We ran r2SCAN meta-GGA on neutral v_As (site 4 of 5) in monoclinic In4Al2As5Sb [Cm] (36-atom supercell) and found that its average nearest-neighbor outward relaxation at the defect site is -0.200 Å and its maximum host-atom displacement is 0.444 Å.